First-principles data

tetragonal Ca₂Pd₄Ge₃Bi (space group P-4m2, No. 115)
functional: r2SCAN meta-GGA
N(EF) including spin-orbit coupling: 0.41 per eV per atom

tetragonal NaAlSe₂ (space group I4/mcm, No. 140)
functional: r2SCAN meta-GGA
shortest Al–Se distance: 2.41 Å
nearest-neighbour Na–Na distance: 3.17 Å

triclinic NaCmCl₄ (space group P-1, No. 2)
functional: r2SCAN+rVV10
closest curium–chlorine separation: 2.64 Å
shortest Na–Cl distance: 2.72 Å

monoclinic Rb₂ReI₂Cl₄ (space group C2/m, No. 12)
functional: r2SCAN+rVV10
electron effective mass m*: 11.00 m_e

monoclinic Ca₃Pd₂Ga₄ (space group C2/m, No. 12)
functional: r2SCAN meta-GGA
per-atom electron population of the occupied Pd(4d) states: 9.4
Pd 4d-band center vs. EF (occupied states): -3.33 eV
per-atom electron population of the occupied Ga(4s) states: 1.4
Ga 4s-band center vs. EF (occupied states): -6.25 eV
per-atom electron population of the occupied Ga(4p) states: 2.6
Ga 4p-band center vs. EF (occupied states): -2.17 eV

triclinic C₁₈H₁₀ClN₃O₃ (space group P-1, No. 2)
functional: r2SCAN+rVV10
electron density-of-states effective mass: 6.5 m_e
conduction band effective density of states Nc at 300 K: 4.2e+20 cm⁻³
splitting between the lowest and second-lowest conduction bands: 0.10 eV
mh: 2.3 m_e
hole density-of-states effective mass: 3.0 m_e
300 K effective density of valence-band states NV: 1.3e+20 cm⁻³

rhombohedral Hf₃Co₈Ni (space group R3m, No. 160)
functional: r2SCAN meta-GGA
remark: metallic, and in good metals electrons carry most of the heat
K/G: 2.86
longitudinal wave velocity: 4.86 km s⁻¹
shear wave velocity: 2.37 km s⁻¹
Debye sound velocity vD: 2.67 km s⁻¹
Debye temp.: 337 K
minimum lattice thermal conductivity: 0.96 W m-1 K-1

rhombohedral TlPuTe₂ (space group R-3m, No. 166)
functional: r2SCAN+rVV10
absolute value of the spin moment μS at the Pu site (SOC included): 4.79 μ_B
net spin magnetisation including spin-orbit coupling: 4.86 μB per formula unit